First-principles data

## H loss from Si3H8* to give SiH3SiH2SiH2* and H* on the Si-terminated (112) facet of tetragonal-phase MoSi2 already carrying 14.5 F adatoms per nm², 1.24 nm² surface supercell
optB88-vdW//rev-vdW-DF2 results
remark: the same calculation in rev-vdW-DF2 missed its lab check on clean surfaces' barriers; the surface itself rearranges; the layer rearranges into a lower form than its reference; the layer has a lower arrangement that the search missed; the barrier may be far too high, as the path may not begin at the reactant's lowest pose; counts from the reactant's rearranged layer; the top may be too high, as its layer is in a higher form than the reactant's; may include a further rebuilding of the surface
activation energy (E_a) relative to the adsorbed reactant state: 1.74 eV

## the reaction Rh(EtCp)(chd)* → Rh(chd)* + (EtCp)* on Rh(211) precovered with 11.2 H per nm², 1.78 nm² cell, chd: 1,3-cyclohexadiene
optB88-vdW//rev-vdW-DF2 results
remark: the same calculation in rev-vdW-DF2 missed its lab check on clean surfaces' barriers; the saddle has no imaginary mode on a rigid slab; an earlier saddle may be higher
activation energy (E_a) relative to the adsorbed reactant state: 0.15 eV
apparent activation energy relative to the gas-phase reactant: -2.55 eV

## transfer of one chlorine atom from SiCl2* to the surface, leaving SiCl*, on O-modified CoSi(100) (Co/Si-terminated, 10.2 preadsorbed O/nm²), 1.17 nm² surface supercell
r2SCAN+rVV10//rev-vdW-DF2 results
remark: the same calculation in rev-vdW-DF2 missed its lab check on clean surfaces' barriers; the surface itself rearranges; the energy of spin polarization is rev-vdW-DF2's; the layer rearranges into a lower form than its reference; the saddle has no imaginary mode on a rigid slab; counts from the reactant's rearranged layer; may include a further rebuilding of the surface; the slab's lower magnetic state isn't used
activation energy (E_a) relative to the adsorbed reactant state: 0.01 eV

## reaction Ni(CH2CHCH2)(Cp)* → Ni(CH2CHCH)(Cp)* + H* on Al/Ni-terminated NiAl(110) precovered with 10.7 H per nm², 0.94 nm² surface supercell
r2SCAN+rVV10//rev-vdW-DF2 results
remark: the same calculation in rev-vdW-DF2 missed its lab check on clean surfaces' barriers; the barrier may be too high, as the path starts above the reactants' lowest state
activation energy (E_a) relative to the adsorbed reactant state: 1.32 eV
apparent activation energy relative to the gas-phase reactant: 0.71 eV
ΔE_a,app (covered − clean), with gas-phase reference states: 0.48 eV

## reaction cyclo[CH2CHCHCHCHCH]* → C6H6* + H* on Si/Ti-terminated Ti5Si3(0001)
r2SCAN+rVV10//rev-vdW-DF2 results
remark: the same calculation in rev-vdW-DF2 missed its lab check; run without spin, with rev-vdW-DF2's change with spin added; the program warned about an electronic state
activation energy (E_a) relative to the adsorbed reactant state: 0.67 eV

## reaction Ti(N(CH3)2)3(Cp)* → Ti(N(CH3)2)3* + (Cp)* on Si-terminated C54-TiSi2(111) precovered with 8.8 Si per nm², 1.82 nm² surface supercell
rev-vdW-DF2 results
remark: this method missed its lab check on clean surfaces' barriers; the search may have missed a lower arrangement of the layer
activation energy (E_a) relative to the adsorbed reactant state: 1.34 eV
apparent activation energy relative to the gas-phase reactant: -0.14 eV
ΔE_a,app (covered − clean), with gas-phase reference states: -0.07 eV

## the reaction Mo(N(CH3)2)4* → Mo(N(CH3)2)3* + N(CH3)2* on Mo(321) precovered with 10.8 O per nm², 1.67 nm² cell
r2SCAN+rVV10//rev-vdW-DF2 results
remark: the same calculation in rev-vdW-DF2 missed its lab check on clean surfaces' barriers; the layer rearranges into a higher form than its reference, and a lower one may exist; the barrier may be far too high, as the path may not begin at the reactant's lowest pose
activation energy (E_a) relative to the adsorbed reactant state: 0.61 eV

## reaction Hf(HN(CH3)2)(N(CH3)2)(NH2)* → Hf(N(CH3)2)(NH2)* + HN(CH3)2* on Hf/N-terminated HfN(100)
rev-vdW-DF2 results
remark: this method missed its lab check; the barrier may be too low, as DFT didn't follow the whole path
activation energy (E_a) relative to the adsorbed reactant state: 0.62 eV

## surface reaction SiH3N(CH3)2* → SiH2N(CH3)2* + H* over IrSi(011), Si-terminated, axes b < a < c, with a preadsorbed F density of 5.1 per nm², 1.57 nm² surface supercell
RPBE//rev-vdW-DF2 results
remark: it may split as it lands; only an estimate, as no saddle converged
activation energy (E_a) relative to the adsorbed reactant state: 0.30 eV

## reaction Co(iPr-amd)2* → Co(iPr-amd)* + iPr-amd* on Si-terminated CoSi2(111) precovered with 4.0 I per nm², 1.49 nm² cell, iPr-amd: N,N'-diisopropylacetamidinate
rev-vdW-DF2 results
remark: this method missed its lab check on clean surfaces' barriers; a lower path may have been missed
activation energy (E_a) relative to the adsorbed reactant state: 1.61 eV

## elementary step N2H4(ad) → NH2NH(ad) + H(ad) on acac-modified Ru(10-15) (ligand density 1.8 nm⁻²), 1.69 nm² cell, acac: acetylacetonate
RPBE//rev-vdW-DF2 results
activation energy (E_a) relative to the adsorbed reactant state: 1.06 eV
transition-state energy relative to the separately adsorbed products: 1.08 eV

## reaction Al(Me-amd)(CH3)* → Al(Me-amd)* + CH3* on Al-terminated Ni2Al3(10-11), Me-amd: N,N'-dimethylacetamidinate
optB88-vdW//rev-vdW-DF2 results
remark: the same calculation in rev-vdW-DF2 missed its lab check; the saddle has no imaginary mode on a rigid slab
activation energy (E_a) relative to the adsorbed reactant state: 1.48 eV

## reaction Ir(MeCp)(chd)* → Ir(cyclo[C(CH2)CHCHCHCH])(chd)* + H* on Ir(211), chd: 1,3-cyclohexadiene
r2SCAN+rVV10//rev-vdW-DF2 results
remark: the same calculation in rev-vdW-DF2 missed its lab check; an adsorbate's ring lies on the surface, and has nearly left its metal
activation energy (E_a) relative to the adsorbed reactant state: 1.45 eV

## the reaction Al(N(CH3)2)3* → Al(N(CH3)2)2* + N(CH3)2* on Al/Sc-terminated Al3Sc(111) precovered with 2.0 Me-amd per nm², 2.03 nm² cell, Me-amd: N,N'-dimethylacetamidinate
RPBE//rev-vdW-DF2 results
remark: the reactant is unbound in this method, so this means little
activation energy (E_a) relative to the adsorbed reactant state: 0.77 eV

## the reaction Ru(EtCp)2* → Ru(cyclo[C(CHCH3)CHCHCHCH])(EtCp)* + H* on Al-terminated RuAl(100) precovered with 1.2 (EtCp) per nm², 1.61 nm² cell
r2SCAN+rVV10//rev-vdW-DF2 results
remark: the same calculation in rev-vdW-DF2 missed its lab check on clean surfaces' barriers; the layer rearranges into a higher form than its reference, and a lower one may exist; the search may have missed a lower arrangement of the layer
activation energy (E_a) relative to the adsorbed reactant state: 1.74 eV
apparent activation energy relative to the gas-phase reactant: 1.01 eV
ΔE_a,app (covered − clean), with gas-phase reference states: 0.57 eV

## reaction Ni(dmap)2* → Ni(CH3N(CH3)CH2C(CH3)O)(dmap)* + H* on Ni/Si-terminated NiSi(111) precovered with 2.6 N(CH3)2 per nm², 1.54 nm² cell, dmap: 1-dimethylamino-2-propoxide
r2SCAN+rVV10//rev-vdW-DF2 results
remark: the same calculation in rev-vdW-DF2 missed its lab check on clean surfaces' barriers; the layer rearranges into a higher form than its reference, and a lower one may exist; a lower path, on which other bonds change too, may exist
activation energy (E_a) relative to the adsorbed reactant state: 2.05 eV